Simulation summary

Within transition-state theory on r2SCAN+rVV10, the reaction O-[C4H12NSi]* + MoO2Br2 → O-MoOBr2(O[C4H12NSi])* at a full inhibitor layer of bis(dimethylamino)dimethylsilane (bound by SiMe2(NMe2)2 + H* → SiC4H12N* + C2H7N; 2.1 per nm²) on non-crystalline SiO₂ with 4.1 surface OH groups per square nanometer (1.45 nm² supercell, gas pressure 10 Pa) (remark: not checked against measurements; one patch of a glass that a learned potential made; the product can fall back, so it assumes a further step that takes 1 s; the slab has a lower form; with estimated vibrations) is found to have a log10 of the net rate per site in s⁻¹, ignoring competing reactions (250 °C) of -11.2, a log10 of the net rate per site in s⁻¹, ignoring competing reactions (400 °C) of -11.9 and a log10 of the net rate per site in s⁻¹, ignoring competing reactions (550 °C) of -12.3.

The reaction EtSH → SEt* + H* (by S-H scission, opening one of the surface's Si-N bonds; EtSH = ethanethiol) on amorphous Si₃N₄, surface groups: 4.3 NH₂/nm² + 4.3 NH/nm² (1.16 nm² supercell, gas pressure 10 Pa) was studied in transition-state theory on optB88-vdW//r2SCAN+rVV10 (remark: r2SCAN+rVV10 missed its lab check on sticking probabilities; its edge-sharing tetrahedra may be unusually reactive; one patch of a glass that a learned potential made; the product can fall back, so it assumes a further step that takes 1 s; the slab has a lower form; with estimated vibrations), where its log10 of the net rate per site in s⁻¹, ignoring competing reactions (150 °C) equals -7.7, its log10 of the net rate per site in s⁻¹, ignoring competing reactions (250 °C) equals -8.9, its log10 of the net rate per site in s⁻¹, ignoring competing reactions (350 °C) equals -9.7 and its log10 of the net rate per site in s⁻¹, ignoring competing reactions (450 °C) equals -10.2.

The reaction Hf(NMe2)4 → C8H23HfN4* + H* (by C-H scission; Hf(NMe2)4 = tetrakis(dimethylamido)hafnium) at a full inhibitor layer of bis(dimethylamino)dimethylsilane (bound by SiMe2(NMe2)2 → SiC6H17N2* + ½ H2; 1.9 per nm²), less one molecule per cell, on bare ruthenium(0001) (1.57 nm² supercell, gas pressure 10 Pa) was studied in transition-state theory on optB88-vdW//r2SCAN+rVV10 (remark: not checked against measurements; an unconfirmed saddle; assumes that the H is carried off; with estimated vibrations), where its log10 of the net rate per site in s⁻¹, ignoring competing reactions (150 °C) equals -0.6, its log10 of the net rate per site in s⁻¹, ignoring competing reactions (250 °C) equals -1.6 and its log10 of the net rate per site in s⁻¹, ignoring competing reactions (350 °C) equals -2.4.